Simulation summary

| Formula | Symmetry | System | Functional | Remark | Result |
|---|---|---|---|---|---|
| Ge2NiTa3Zr3 | P-62m | - | LDA | doubtful: it includes the strain energy of another functional's geometry | Zr6NiGe2–Ta6NiGe2 mixing energy (P-62m endmembers as reference) 103.3 meV per atom |
| NbAu2Zn3 | P4/mmm | (101) surface, 5.5 Å film | WC | - | near-Fermi-level density of states (DOS, window half-width ≈ 0.2 eV) 0.574 states/eV per atom |